Calculated properties

A neutral Vac(Sc) center (next to 5 Ga and 2 Ge) in Sc4Ga3Ge (space group No. 25) (supercell size: 32 atoms) was studied in r2SCAN+rVV10, where its density of states N(E) averaged over approximately E_F ± 0.4 eV equals 0.654 states/eV per atom.
A Sb(Bi) center in La4GeBiTe2 (space group No. 10) (on 1 of 4 sublattice sites) was studied in HISS, where its density of states N(E) averaged over approximately E_F ± 0.4 eV equals 0.268 states/eV per atom.
A neutral Zr(Mo) center in ordered ZrW0.5Mo0.5C2 (space group No. 10) (supercell size: 32 atoms) was studied in HSE06, where its density of states N(E) averaged over approximately E_F ± 0.4 eV equals 0.246 states/eV per atom.
A Ge(Si) center in Rh2AgSi (space group No. 123) (on 1 of 8 sublattice sites) was studied in HSE06, where its density of states N(E) averaged over approximately E_F ± 0.4 eV equals 0.325 states/eV per atom.